Simulation summary

amorphous GeSe2, reaction Ge-Se + NH3 → Ge-NH2 + H-Se of one molecule with one Ge-Se bond, at one 2.4 Å bond picked for a low transition state, with the attacked Ge bonded to 4 Se, and the leaving Se to 2 Ge at an angle of 79° to the bond by r2SCAN+rVV10 (remark: a learned potential made the glass) -> ZPE correction to the energy of the unreacted molecule next to the bond (relative to the free gas and bare glass) 0.10 eV, ZPE correction to ΔE$_{rxn}$ (relative to the separated gas molecule and glass) -0.03 eV
non-crystalline As$_2$Se$_3$, reaction Se-Se + H2O → Se-OH + H-Se of one molecule with one Se-Se bond, at one 2.46 Å bond picked for a low transition state, with the attacked Se bonded to 1 As and 1 Se, and the leaving Se to 1 As and 1 Se at an angle of 80° to the bond by r2SCAN+rVV10 (remark: a learned potential made the glass) -> ZPE correction to the energy of the unreacted molecule next to the bond (relative to the free gas and bare glass) 0.06 eV, zero-point vibrational energy (ZPVE) correction to the saddle-point energy relative to the free molecule and the gas-free glass -0.04 eV, ZPE correction to ΔE$_{rxn}$ (relative to the separated gas molecule and glass) -0.01 eV